Simulation summary

Formula; Space group; System; Method; Result; observed
LiPtSc(001); Cmcm, No. 63; -; r2SCAN+rVV10; E_vac − EF 3.16 eV; -
TlPbF3; Pm-3m; -; HSE06 with spin-orbit coupling; theoretical E_gap 1.87 eV; -
Bi2Co3O9; I23; double counting: following, kelvin: 600; r2SCAN+DMFT at 600 K; magnetic-ion contribution to the states at the poorer edge of the DMFT gap (0 if there is no gap or a wide band sets it) 0.00 %; -
As4GaLi; F222, No. 22; -; r2SCAN+rVV10 with independent particles and G0W0's gap, at long wavelengths; "IPA birefringence Δn(0) in the static limit 0.528; n(0) (IPA) 3.36"; -
CoIrSe3; P2_1/c, No. 14; -; r2SCAN+rVV10; ΔHf -0.31 eV atom⁻¹; -
Cu2SiTe3; Cc, No. 9; -; Boltzmann equation in r2SCAN+rVV10; "ratio of largest to smallest principal lattice thermal conductivity at 300 K from the phonon Boltzmann equation at the r²SCAN level 1.07; minimum over directions of the lattice thermal conductivity κl at 300 K from r2SCAN Boltzmann transport 6.78 W/(m K); average phonon linewidth-to-frequency ratio at 300 K from the Boltzmann transport equation with r2SCAN 1.20 %; BTE-calculated mean phonon thermal conductivity κph at 300 K using the r²SCAN functional 6.99 W/(m K)"; -
CdZnSb4; P41; temperature: 300; Boltzmann equation in r2SCAN+rVV10; "BTE-calculated mean phonon thermal conductivity κph at 300 K using the r²SCAN functional 3.77 W/(m K); minimum over directions of the lattice thermal conductivity κl at 300 K from r2SCAN Boltzmann transport 3.14 W/(m K); ratio of largest to smallest principal lattice thermal conductivity at 300 K from the phonon Boltzmann equation at the r²SCAN level 1.30; average phonon linewidth-to-frequency ratio at 300 K from the Boltzmann transport equation with r2SCAN 1.44 %; fractional contribution of intermode tunnelling to κph at T = 300 K from the phonon Boltzmann equation in r2SCAN 2.31 %"; -
orthorhombic GeMgN2; Pna2_1, No. 33; -; r2SCAN+rVV10; "mass density 4.44 g/cm3; energy relative to competing phases -258 meV atom⁻¹; atomisation energy per atom 4.66 eV atom⁻¹"; density = 4.41 g/cm³ (X-ray density, X-ray powder diffraction)
CsHfO3Rb; C2/c, No. 15; -; DFT (r2SCAN); r2SCAN high-frequency relative permittivity 3.03; -
BaCdSiS4; Ama2; -; r2SCAN+rVV10; cell volume per atom 25.9 Å³ per atom; -
ordered Cd0.75Zn0.25S; I-42m, No. 121; -; DFT (r2SCAN); "CB to CB+1 separation ΔE at the CBM k-point 2.11 eV; minimum VB1–VB2 splitting over states near the VBM 0.00 eV; lowest hole effective mass in any crystal direction 0.83 m_0; largest principal effective mass of holes 0.89 m_0; depth of the highest opposite-spin valence state below the valence band maximum 0.00 eV; energy separation to the next band at the valence band maximum 0.00 eV"; -
ClH3INSn; P1, No. 1; -; r2SCAN+rVV10; cell volume per atom 19.9 Å³ per atom; -
O6PbTeTh; P2_12_12_1, No. 19; -; DFT (r2SCAN); cell volume per atom 15.0 Å³ per atom; -
O4PuTl; P2_1/c, No. 14; -; DFT (r2SCAN); net magnetization 0.00 μB per atom; -
Zr2Pd3Hg; P4mm; -; DFT (r2SCAN); ΔHf -0.68 eV atom⁻¹; -
Al2GeS(211); I-42d, No. 122; -; DFT (r2SCAN); E_surf 0.84 J m-2; -